We ran r²SCAN+rVV10 on AgCdAlTe₃ (Cm) and found that its V/N is 32 A^3/atom.
We ran r²SCAN+U on NdCu₃Fe₄O₁₂ (Im-3) and found that its lowest optical phonon frequency is 109 cm^-1.
We ran r²SCAN+D4 on Sc₄GeTe₄(001) surface (C2/m) and found that its E_vac − EF is 4.9 eV.
When CaFeF₅ (P2₁/c) is calculated with Boltzmann equation in r²SCAN, the off-diagonal fraction κOD/κL at 300 K (BTE, r2SCAN) is 44.67 % and the mean phonon Γ/ω at 300 K (r2SCAN BTE) is 6.17 %.